1. SrNb7O9 (space group P4/mmm), neutral Nb vacancy (site 2 of 3), 34-atom cell: r2SCAN density of states within about 0.4 eV of the Fermi energy 0.203 states/eV per atom